amorphous Si₃N₄ with surface densities of 4.3 NH₂ and 4.3 NH per nm², reaction [C2H3O2]* + HfI4 → I* + [C2H3O2]HfI3 at a full inhibitor layer of acetic acid (bound by AcOH + NH2* → C2H3O2* + NH3; 4.3 per nm²), 1.16 nm² surface unit cell | r2SCAN+rVV10 (remark: one patch of a glass that a learned potential made; the slab has a lower form) | reacting Hf-O distance at the transition state: 2.08 Å | reacting I-Si distance at the transition state: 2.81 Å | reacting Hf-I distance at the transition state: 2.89 Å | reacting O-Si distance at the transition state: 2.44 Å
layered hexagonal phase of AlN containing zinc at 16.7% and vanadium at 8.33% of the cation sites, constrained to stay flat, stress-free, Al₃₆Zn₈V₄N₄₈ SQS supercell, one configuration | r2SCAN+rVV10 | cell volume normalized per cation site: 20.06 Å3 | lattice parameter ratio c/a: 1.276
a 5-atom Sn cluster on Ti(0001), lowest form found, unreacted with the surface | RPBE (remark: the same calculation in r2SCAN+rVV10 missed its lab check; the slab's magnetism may be an artefact) | energy gain per atom on clustering of isolated adatoms (positive if clustering is favorable): 0.01 eV | energy to remove one atom from the cluster as an isolated adatom: -0.02 eV | E_b/n relative to isolated gas-phase atoms (positive = bound): 3.79 eV | fragmentation energy, N → 3 + 2 atoms, both fragments adsorbed: -0.12 eV
initially bare rutile TiO2(110), after adsorbing 1.7 HBr per nm², 1.15 nm² cell | r2SCAN+rVV10 (remark: from a provisional projection; sensitive to the slab's thickness) | initial mean ICOHP of intact Ti–O backbonds, surface Ti later bonded to 1 added Br: -4.71 eV | mean ICOHP of remaining titanium–oxygen back bonds after the modification at surface Ti attached to 1 added Br: -3.90 eV
a-SiO₂ slab with 4.1 surface OH per nm², reaction [C2H3O2]* + Mo(NtBu)2(NMe2)2 → NMe2* + [C2H3O2]Mo(NtBu)2(NMe2) (Mo(NtBu)2(NMe2)2 = bis(tert-butylimido)bis(dimethylamido)molybdenum) at a full inhibitor layer of acetic acid (bound by AcOH + OH* → C2H3O2* + H2O; 3.4 per nm²), 1.45 nm² slab cell, gas phase at 10 Pa | transition-state theory on rev-vdW-DF2//r2SCAN+rVV10 (remark: not checked against measurements; from a constrained structure, not a true saddle; one patch of a glass that a learned potential made; the slab has a lower form; with estimated vibrations) | log10 of the first-order rate constant for reaction of the adsorbed species, in s⁻¹, at 250 °C: -1.4
V_O near the a-HfO₂/a-InGa₃Zn₂O₈ interface, 5.5 Å into the amorphous HfO2 from interface 2, total charge 0, reaction: the O vacancy + H2 → 2 H on its cations | HISS (remark: one path at one site in one model; the H2 is bound to the site; may include a change elsewhere in the stack; not checked against measurements) | energy of the final state with respect to the neutral site plus free H₂: -1.66 eV
3C-SiC [F4̄3m], vanadium substituting for carbon, +3 charge state, V relaxes to an interstitial-like position next to the vacated site, phonon scattering by free carriers not included | PBEsol (partly with r2SCAN force constants) + T-matrix and Boltzmann transport (remark: the same calculation in r2SCAN missed its lab check on dopants that give free carriers; the defect's scattering is probably a little low; may not be converged in the phonon mesh) | defect density required to reduce the lattice thermal conductivity by 10% at 300 K: 1.8e+18 per cm³ | defect density required to reduce the lattice thermal conductivity by 50% at 300 K: 2.9e+19 per cm³
Σ89 (850)[001] symmetric tilt grain boundary in fcc Cu | r2SCAN (remark: this method missed its lab check) | E_GB: 0.908 J m-2 | area-normalized excess volume: 0.27 Å
electron-impact dissociative attachment of PH₂ gas forming PH and H⁻ | ωB97M-V//ωB97X-D3(BJ) (remark: not checked against measurements) | thermochemical threshold E_th(0 K): 2.54 eV
Si-Si bond cleavage in Si(OH)₂F-SiH₃ (a cluster model of silicon) by F⁻ in aqueous solution, 3 additional explicit water molecules, 1 M etchant, associative mechanism | PBE0-D3(BJ)/SMD//B3LYP-D4 (remark: this method missed its lab check) | effective activation Gibbs energy at 25 °C (maximum rise above the lowest preceding minimum, reactants included): 54.3 kJ/mol | per-bond log10 TST rate (rate in s⁻¹) for 1 M etchant at T = 25 °C: 3.3
Si(111), with one H on each top Si atom, reaction Si-H* + Hf(NEtMe)4 → Si-Hf(NEtMe)3* + HNEtMe (ligand exchange on a hydrogen-ended surface), 1.15 nm² cell | rev-vdW-DF2//r2SCAN+rVV10 (remark: not checked against measurements; crowded by its periodic images) | activation energy from the adsorbed state: 0.65 eV | transition state energy with respect to the isolated reactants: -0.07 eV | barrier for the back reaction of the adsorbed products: 0.18 eV
CHOH adsorbed on Ru(0001) precovered with 3.9 O per nm², 1.02 nm² cell | r2SCAN+rVV10//rev-vdW-DF2 (remark: the same calculation in rev-vdW-DF2 missed its lab check on clean surfaces; an adsorbed state may be short-lived) | change in adsorption energy relative to the clean surface (positive = weaker binding): -0.02 eV
Rh [Fm3̄m], type-B ledge (close-packed, with a triangular microfacet as its riser) on the (111)-oriented surface, non-reconstructed (221) vicinal slab, 1 ML step height, 7.7 Å terrace width | RPBE on rescaled PBEsol geometries (remark: such dipoles came out smaller than the few measured ones) | dipole moment per step-edge period μ_step (positive for a work function decrease): 0.182 D
gaseous Ir(OMe)2, name: dimethoxoiridium | binary-encounter-Bethe (BEB) theory on Hartree-Fock orbitals with an ωB97M-V threshold (remark: not checked against measurements; Hartree-Fock's electronic state may differ from DFT's; a ground state's spin is unsure) | maximum total ionisation cross section by electron impact: 13.9 Å² | energy of the electron-impact ionisation cross-section maximum: 83 eV
breaking of the Ge-Sn bond in a cluster model of GeSn, GeH₃-SnH₃, on reaction with HF in the aqueous phase, plus 3 explicit H2O, etchant conc. 1 M, proceeding directly with no adduct on a path other than the lowest found | ωB97M-V/C-PCM//B3LYP-D4 (remark: this method missed its lab check; rough, as a constrained structure stands in for a saddle) | effective activation Gibbs energy at 25 °C (maximum rise above the lowest preceding minimum, reactants included): 166.4 kJ/mol
breaking of the Ga-N bond in a cluster model of GaN, Ga(OH)₂(H₂O)-NHGa(OH)₂(H₂O), on reaction with HCl in the aqueous phase, microsolvated by 3 additional H2O, c(preassociated etchant) = 1 mol/L, entering ligand first adds to the metal center | ωB97M-V/SMD//B3LYP-D4 (remark: this method missed its lab check; the metal has fewer neighbors than in many solids, so may react far more easily than its film; the metal may hold too few waters; ωB97M-V's barriers on metals are below measured ones; forms with a further bridge, which can be much lower, were left out) | effective activation Gibbs energy at 25 °C (maximum rise above the lowest preceding minimum, reactants included): 54.3 kJ/mol | log10 k (Eyring, per bond, k in s⁻¹, 25 °C, 1 M preassociated etchant): 3.3